Calculations on ClH2NpO2 in P21/m with DFT (r2SCAN) yield a minimum O–H interatomic distance of 0.97 angstrom, a minimum Np–O interatomic distance of 2.41 angstrom and a minimum H–Cl interatomic distance of 2.54 angstrom.

With r2SCAN+rVV10, we obtain for C30H34O2 in P-1 an electron effective mass along a direction 18° from [11−1] of 7.4 m_e and an electron effective mass along a direction 7° from [1−11] of 22 m_e.

Calculations on Ge4Ir2La3Pd2 in Immm with DFT (r2SCAN) yield a mean net atomic charge of La from Bader analysis of 1.60 e, a mean net atomic charge of Ir from Bader analysis of -0.89 e, a mean net atomic charge of Pd from Bader analysis of -0.94 e and a mean net atomic charge of Ge from Bader analysis of -0.29 e.

With r2SCAN+rVV10, we obtain for Br6InMgTl in P312 a valence-band separation E_v1 − E_v2 of 0.65 eV.

Calculations on GaPdSb in P42/mmc with DFT (r2SCAN) yield a mean atomic volume of 20.7 A^3/atom.

With DFT (r2SCAN), we obtain for Ir2Sc5 in C2/c an electronic density of states at the Fermi level N(E_F) of 0.87 per eV per atom.

Calculations on C5H4NO3PSn in P21/c with r2SCAN+rVV10 yield a m_e* of 6.90 m_e.

With hybrid DFT (HSE06), we obtain for Rb3CeAc2O6 in C2/m a maximum absolute site-projected moment within Ce spheres of 0.94 μ_B.

With DFT (r2SCAN), we obtain for Fe5Ge in P-3m1 an electronic density of states at the Fermi level N(E_F) of 0.59 per eV per atom.

With DFT (r2SCAN), we obtain for HfPtRhZn in F-43m a total DOS at the Fermi energy calculated with SOC of 0.68 per eV per atom and a spin-orbit-corrected cohesive energy E_coh of 5.35 eV per atom.

Calculations on BaP2RhTi in I-4m2 with DFT (r2SCAN) yield a mean net atomic charge of Ba from Bader analysis of 1.35 e, a mean net atomic charge of Ti from Bader analysis of 1.51 e, a mean net atomic charge of Rh from Bader analysis of -0.48 e and a mean net atomic charge of P from Bader analysis of -1.19 e.

With r2SCAN+rVV10, we obtain for AuRaSe3Y in Cmcm an E_hull of 5 meV per atom, an E_coh of 4.71 eV per atom, a ρ of 7.59 g/cm^3 and a DFT+SOC formation energy of -1.715 eV per atom.

With DFT (r2SCAN), we obtain for GaIrLaN in P4/nmm a reflectance at 450 nm of 36 %, a reflectance at 550 nm of 31 %, a reflectance at 633 nm of 23 % and a reflectance at 650 nm of 21 %.

With r2SCAN+rVV10, we obtain for Na2CdPdCl6 in P1 a valence-band separation E_v1 − E_v2 of 0.39 eV.

Calculations on Pd2ZnAl6 in C2/m with DFT (r2SCAN) yield an optical absorption per unit volume of a small spherical particle in water between 400 and 700 nm of 12 μm²/μm³ and an optical absorption per unit volume of a small spherical particle in water between 700 and 1350 nm of 2.3 μm²/μm³.

Calculations on AgGe2SiP4 in Fmm2 with DFT (r2SCAN) (remark: metallic, and in good metals electrons carry most of the heat) yield an electronic thermal conductivity at 300 K from the Wiedemann–Franz law (PBEsol) of 8.7 W m-1 K-1, a B/G of 1.91, a v_l of 5.54 km s⁻¹, a transverse speed of sound of 3.08 km s⁻¹, an average sound velocity of 3.43 km s⁻¹, a Θ_D of 374 K and a κ_ph,min of 0.87 W m-1 K-1.

With r2SCAN shifted to the HSE06 gap, we obtain for BaSnB12 in Fm-3m a static refractive index n(0) of 3.16, an ion-clamped dielectric constant of 9.96, an optical constant n at 589 nm of 3.53, an energy at which direct absorption first reaches 1 per micrometre of 2.55 eV, a theoretical offset of the absorption onset above the band gap of 1.69 eV and an energy at which direct absorption first reaches 10 per micrometre of 3.03 eV.

Calculations on MnPO4 in Pnma with GW (G₀W₀@r2SCAN) yield a theoretical electronic band gap of 3.01 eV.

With DFT (r2SCAN), we obtain for CoPd2Ag in R-3m a Pd quadrupolar coupling constant C_Q (absolute value) of 86.5 MHz, a highest-frequency Pd NQR line of 25.9 MHz, a V_zz at the Ag nucleus of -1.01 ×10²¹ V/m² and an Ag-site field-gradient asymmetry parameter of 0.00.

With DFT (r2SCAN), we obtain for Sc8IrIn2 in Immm (remark: metallic, and in good metals electrons carry most of the heat) a B/G of 1.80, a v_l of 4.91 km s⁻¹, a transverse speed of sound of 2.77 km s⁻¹, an average sound velocity of 3.08 km s⁻¹, a Θ_D of 325 K and a κ_ph,min of 0.73 W m-1 K-1.

With r2SCAN+U, we obtain for PbFeCr2F8 in P-1 a conduction-band density-of-states effective mass of 0.56 m_e, an effective DOS N_c (T = 300 K) of 1e+19 cm^-3, an energy offset of the next same-spin conduction band of 1.86 eV, an energy separation to the opposite-spin conduction band minimum of 0.15 eV, an effective mass of holes of 21 m_e and a hole DOS effective mass of 16 m_e.

With DFT (r2SCAN), we obtain for Au3Ca3Sn in C2/m an electronic density of states at the Fermi level N(E_F) of 0.47 per eV per atom.

With hybrid DFT (HSE06), we obtain for BeCl4InK in P21/m a theoretical smallest direct gap of 4.90 eV and a bandgap calculated with spin–orbit coupling (SOC) of 4.74 eV.

Calculations on Ba4Mn3O12Pu in C2/m with r2SCAN+U shifted to the HSE06 gap yield a n(589 nm) nearly ⊥ bc of 2.25, a refractive index along the b axis at 589 nm of 2.46 and a 589 nm refractive index for polarization 6° off the c-axis of 2.52.